Ta3Co3C (Fd-3m): theory against experiment

### Lattice constant a
| source | value | notes |
|---|---|---|
| GGA-PBE | 11.3 Å | calculated |
| lab | 11.618 Å | eta (filled Ti2Ni type) |